First-principles data

LiF (100) surface, ligand transfer F* + AlCl3 → Cl* + AlFCl2, which hands Cl to a top Li atom (originally bonded to 5 F), surface area of 1.18 nm² per cell by r2SCAN+rVV10 → r(Cl-Li) at the TS, bond formed 2.48 Å, r(Al-F) at the TS, bond formed 1.80 Å, Al-Cl separation at the saddle point (bond broken in the reaction) 2.44 Å, F-Li separation at the saddle point (bond broken in the reaction) 3.29 Å, lower bound on the imaginary frequency of the transition state 47 cm-1